- aqueous [MoO2(O2)(H2O)2], roughly trigonal prismatic, singlet, ligand bound by 2 O; ligand, in any protonation state: peroxide: B3LYP-D4/C-PCM with no outer waters harmonic wavenumber of the highest-frequency mode 3790 cm-1
- [Al(C3H7NO2)(OH)(H2O)4]2+ (solvent: water), octahedral, singlet, ligand bound by 1 carboxyl O, protonated at amine N; ligand, in any protonation state: L-alaninate: B3LYP-D4/C-PCM with no outer waters harmonic wavenumber of the highest-frequency mode 3855 cm-1
- Ru(C4H4O6)(H2O)4⁺ (aq), octahedral, doublet, ligand bound by 1 alcohol O and 1 carboxyl O, protonated at alcohol O and carboxyl O; ligand, in any protonation state: L-tartrate: B3LYP-D4/C-PCM with no outer waters harmonic wavenumber of the highest-frequency mode 3804 cm-1
- [WO(O2)3]²⁻(aq), roughly pentagonal bipyramidal, singlet, ligand bound by 6 O; ligand, in any protonation state: peroxide: B3LYP-D4/C-PCM with no outer waters harmonic wavenumber of the highest-frequency mode 922 cm-1
- aqueous CH5N, singlet; ligand, in any protonation state: methylamine: B3LYP-D4/C-PCM with no outer waters harmonic wavenumber of the highest-frequency mode 3563 cm-1
- [Hg(C3H4N2)(H2O)5]2+ (solvent: water), distorted octahedral, singlet, ligand bound by 1 ring N, protonated at ring N; ligand, in any protonation state: imidazole: B3LYP-D4/C-PCM with no outer waters harmonic wavenumber of the highest-frequency mode 3838 cm-1
- [CrO(O2)2(H2O)] in aqueous solution, roughly pentagonal pyramidal, singlet, ligand bound by 4 O; ligand, in any protonation state: peroxide: B3LYP-D4/C-PCM with no outer waters harmonic wavenumber of the highest-frequency mode 3768 cm-1
- Cu(C2H4NO2)(H2O)3⁺ (aq), square pyramidal, doublet, ligand bound by 1 O on N and 1 carbonyl O, protonated at amide N; ligand, in any protonation state: acetohydroxamate: B3LYP-D4/C-PCM with no outer waters harmonic wavenumber of the highest-frequency mode 3835 cm-1
- aqueous [TaF4(OH)2]⁻, octahedral, singlet: B3LYP-D4/C-PCM with no outer waters harmonic wavenumber of the highest-frequency mode 3833 cm-1
- [VO2(C2H4NO2)(H2O)] in aqueous solution, distorted trigonal bipyramidal, singlet, ligand bound by 1 amine N and 1 carboxyl O; ligand, in any protonation state: glycinate: B3LYP-D4/C-PCM with no outer waters harmonic wavenumber of the highest-frequency mode 3797 cm-1
- aqueous [Pd(NH3)(OH)(H2O)2]⁺, square planar, singlet: B3LYP-D4/C-PCM with no outer waters harmonic wavenumber of the highest-frequency mode 3797 cm-1
- [In(C7H5O2)(H2O)5]2+ (solvent: water), octahedral, singlet, ligand bound by 1 carboxyl O; ligand, in any protonation state: benzoate: B3LYP-D4/C-PCM with no outer waters harmonic wavenumber of the highest-frequency mode 3795 cm-1